| formula | symmetry | system | functional | result |
|---|---|---|---|---|
| Ca12RhCu11As12 | P-62m, no. 189 | - | HSE06 | net magnetic moment μ 0.0 μB per atom |
| LiCa2IBr2ClF | P21/m | (100) surface | r²SCAN+rVV10 | surface energy σ 0.2 J m-2 |